Simulation summary

ScInAlN3 (P3m1); PBEsol; min. optical phonon freq. at Γ (imag. as negative) 132.0 cm^-1; average ε∞ 8.212; directionally averaged lattice thermal conductivity κL at 300 K 9.449 W m⁻¹ K⁻¹; phonon thermal conductivity perpendicular to the c-axis at 300 K 10.07 W m⁻¹ K⁻¹; c-axis lattice thermal conductivity at 300 K 8.206 W m⁻¹ K⁻¹; direction-averaged lattice contribution to the thermal conductivity at 300 K with every element isotopically pure 9.455 W m⁻¹ K⁻¹
Pb4Se2STe (Cm); GFN1-xTB (tight binding); min. optical phonon freq. at Γ (imag. as negative) 25.51 cm^-1
RuB2 (Pmmn), +2.25% shear strain between [001] and [100]; HSE06; min. optical phonon freq. at Γ (imag. as negative) 153.5 cm^-1
HgMg3S2Se2 (Pmm2); r²SCAN; min. optical phonon freq. at Γ (imag. as negative) 29.03 cm^-1
cubic perovskite CsMgCl3 (Pm-3m), at 2 GPa; r²SCAN; min. optical phonon freq. at Γ (imag. as negative) 94.08 cm^-1; average ε∞ 2.928; directionally averaged long-wavelength refractive index 1.711; birefringence (ne − no) 0.000
Ag2GeTe3 (Cmc21); PBEsol; min. optical phonon freq. at Γ (imag. as negative) 20.30 cm^-1
Ba3SSe2 (P-3m1); MACE-MPA-0+D3(BJ) (machine-learned potential); min. optical phonon freq. at Γ (imag. as negative) 62.71 cm^-1
HfZr2SiO8 (I-42m), at 20 GPa; r²SCAN; min. optical phonon freq. at Γ (imag. as negative) 143.5 cm^-1; average ε∞ 4.511; directionally averaged long-wavelength refractive index 2.124; birefringence (ne − no) -0.063
CeSnO4 (P4/mmm), -3% biaxial strain in the (001) plane; SevenNet-l3i5 (machine-learned potential); min. optical phonon freq. at Γ (imag. as negative) -200.8 cm^-1
HfCoNiSi2 (I-4m2); GAM; min. optical phonon freq. at Γ (imag. as negative) 180.3 cm^-1
Ti4Pt4SnSi3 (I-42m); r²SCAN; min. optical phonon freq. at Γ (imag. as negative) 108.0 cm^-1; directionally averaged lattice thermal conductivity κL at 300 K 18.93 W m⁻¹ K⁻¹; phonon thermal conductivity perpendicular to the c-axis at 300 K 19.38 W m⁻¹ K⁻¹; c-axis lattice thermal conductivity at 300 K 18.05 W m⁻¹ K⁻¹; direction-averaged lattice contribution to the thermal conductivity at 300 K with every element isotopically pure 19.35 W m⁻¹ K⁻¹
Ta2Pb (I4/mmm); PET-OMat-S (machine-learned potential); min. optical phonon freq. at Γ (imag. as negative) 113.3 cm^-1
Y5Si2O12 (C2/m); PBEsol; min. optical phonon freq. at Γ (imag. as negative) 137.5 cm^-1
Ga2AlP2As (P-3m1); PET-OMat-S (machine-learned potential); min. optical phonon freq. at Γ (imag. as negative) 32.31 cm^-1
TiMo2Ga9 (Fmmm), on the lattice of TiMo2Al9; PET-OMat-S (machine-learned potential); min. optical phonon freq. at Γ (imag. as negative) -25.59 cm^-1
WSSe (P-6m2), +3.6% shear strain between [1-100] and [0001]; SevenNet-0+D3(BJ) (machine-learned potential); min. optical phonon freq. at Γ (imag. as negative) 13.50 cm^-1
Ir2Rh2Cu (Cm), at 10 GPa; PBEsol; min. optical phonon freq. at Γ (imag. as negative) 154.2 cm^-1
MnCo4Tl2In (Pmmm); r²SCAN (remark: doubtful); min. optical phonon freq. at Γ (imag. as negative) 41.42 cm^-1
Ga3Al2N4P (R3m), +0.5% biaxial strain in the (10-10) plane; r²SCAN; min. optical phonon freq. at Γ (imag. as negative) 72.25 cm^-1
Heusler MnRh2Sn (Fm-3m); HSE12; min. optical phonon freq. at Γ (imag. as negative) 177.0 cm^-1
Sn5S2Se2Te (R3m); PBEsol; min. optical phonon freq. at Γ (imag. as negative) 19.40 cm^-1
Ba2CdTe2F2 (P-4m2), on the lattice of Ba2ZnTe2F2; HSE06; min. optical phonon freq. at Γ (imag. as negative) 51.70 cm^-1
NaBaAgHfSe4 (I-4); r²SCAN; min. optical phonon freq. at Γ (imag. as negative) 28.05 cm^-1
Mg2La2Ag3AuIn2 (C2); SevenNet-0 (machine-learned potential); min. optical phonon freq. at Γ (imag. as negative) 32.73 cm^-1
NbAg4 (I4/m), on the lattice of NbPd4; MACE-MPA-0 (machine-learned potential); min. optical phonon freq. at Γ (imag. as negative) 139.5 cm^-1
Sr2YInAg2Se6 (Cm); r²SCAN; min. optical phonon freq. at Γ (imag. as negative) 20.21 cm^-1
ZnAl2Se4 (I-42m), +1% biaxial strain in the (110) plane; PET-MAD-S 1.6+D3(BJ) (machine-learned potential); min. optical phonon freq. at Γ (imag. as negative) 91.66 cm^-1
Ag2CuSiTe4 (I-42m); MACE-MPA-0 (machine-learned potential); min. optical phonon freq. at Γ (imag. as negative) 44.24 cm^-1
LaTi2SnC (P4/mmm); PBEsol; min. optical phonon freq. at Γ (imag. as negative) -75.30 cm^-1
Hf3Se5Te (P3m1); rVV10; min. optical phonon freq. at Γ (imag. as negative) 17.68 cm^-1
Y3PdAg2 (P-3m1); PET-OMAD-S (machine-learned potential); min. optical phonon freq. at Γ (imag. as negative) 59.50 cm^-1
MgAg2Cu (I4/mmm), +2.4% biaxial strain in the (110) plane, other dimensions held; PET-OMAD-S (machine-learned potential); min. optical phonon freq. at Γ (imag. as negative) 79.81 cm^-1